With HSE06, we obtain for a Si dangling bond (backed by three Si, a centre of the Pb family) near the interface of SiO2 on Si(110) (model 2) (1.2 Å into the Si from interface 1) (remark: one site in one model; this method failed its lab check) an unrelaxed charge transition level (+1 → 0, initial-state geometry) with respect to the valence band top of Si of 0.33 eV, a structural relaxation energy after vertical charging, q = +1 to q = 0 of 0.24 eV, an unrelaxed charge transition level (0 → +1, initial-state geometry) with respect to the valence band top of Si of -0.11 eV, a structural relaxation energy after vertical charging, q = 0 to q = +1 of 0.20 eV and a ΔQ = (Σ mi ΔR_i²)^½ between charge states +1 and 0 of 2.1 amu^½ Å.
With HSE06, we obtain for an O vacancy near the interface of Hf0.5Zr0.5O2/SiO2 on Si(001) (0.1 Å into the amorphous SiO2 from interface 3, the second interface of SiO2 with Hf0.5Zr0.5O2, at a site bonded to 2 Hf + 1 Zr) (remark: one site in one model; this method missed its lab check) an unrelaxed charge transition level (+1 → 0, initial-state geometry) with respect to the valence band top of Si of 1.26 eV, a structural relaxation energy after vertical charging, q = +1 to q = 0 of 0.90 eV and a ΔQ = (Σ mi ΔR_i²)^½ between charge states +1 and 0 of 4.2 amu^½ Å.
With HSE06, we obtain for a Si vacancy near the interface of HfO2 on Si(001) (0.3 Å into the Si from interface 1, the upper (001) face of Si against HfO2, at a site bonded to 2 O + 2 Si) (remark: one site in one model; one charge is only metastable; includes a wider rearrangement of the stack; not converged with the cell's size; this method missed its lab check; includes rebonding) an unrelaxed charge transition level (-3 → -2, initial-state geometry) with respect to the valence band top of Si of 1.19 eV, a structural relaxation energy after vertical charging, q = -3 to q = -2 of 0.38 eV and a ΔQ = (Σ mi ΔR_i²)^½ between charge states -2 and -3 of 14.7 amu^½ Å.
With HSE06, we obtain for Si₄O₅N₂/Si(001) interface with a nearby nitrogen vacancy (d = 2.1 Å from interface 1 into a-Si₄O₅N₂, local coordination 3 × Si) (remark: one site in one model; the defect moves or rebonds away from this site; not converged with the cell's size; this method missed its lab check; includes rebonding) an unrelaxed charge transition level (0 → +1, initial-state geometry) with respect to the valence band top of Si of -0.17 eV, a structural relaxation energy after vertical charging, q = 0 to q = +1 of 0.86 eV and a ΔQ = (Σ mi ΔR_i²)^½ between charge states +1 and 0 of 5.4 amu^½ Å.
With HSE06, we obtain for a silicon vacancy (V_Si) in the vicinity of the Si(001)-Si₃N₄ interface (site with 4 bonded Si neighbours, 5.5 Å into Si from interface 2) (remark: one site in one model; one charge is only metastable; this method missed its lab check) an unrelaxed charge transition level (-1 → -2, initial-state geometry) with respect to the valence band top of Si of 1.52 eV, a structural relaxation energy after vertical charging, q = -1 to q = -2 of 0.22 eV, an unrelaxed charge transition level (-2 → -1, initial-state geometry) with respect to the valence band top of Si of 0.93 eV, a structural relaxation energy after vertical charging, q = -2 to q = -1 of 0.37 eV and a ΔQ = (Σ mi ΔR_i²)^½ between charge states -1 and -2 of 3.9 amu^½ Å.
With HSE06, we obtain for a Si dangling bond back-bonded to three Si atoms near the HfSiO₄/Si(001) interface (at a depth of 0.7 Å in Si, measured from interface 1 between its upper (001) face and HfSiO₄) (remark: one site in one model; this method failed its lab check) an unrelaxed charge transition level (0 → -1, initial-state geometry) with respect to the valence band top of Si of 1.23 eV, a structural relaxation energy after vertical charging, q = 0 to q = -1 of 0.30 eV, an unrelaxed charge transition level (-1 → 0, initial-state geometry) with respect to the valence band top of Si of 0.50 eV, a structural relaxation energy after vertical charging, q = -1 to q = 0 of 0.43 eV and a ΔQ = (Σ mi ΔR_i²)^½ between charge states 0 and -1 of 3.1 amu^½ Å.